Task: estimate the hybrid DFT (HSE06) result for Mo₂Nb₄SiGe₃ (Amm2).
Answer: volume 15.8 Å^3/atom

Task: estimate the DFT (r2SCAN) result for Zr₂Hf₂S₅O (Cm).
Answer: volume 18.8 Å^3/atom

Task: estimate the DFT (r2SCAN) result for Al₄GaN₅ (Immm).
Answer: volume 8.5 Å^3/atom

Q: What does r²SCAN+D3(BJ) give for SnTeS₄ (C2/m)?
A: The volume is 23.9 Å^3/atom.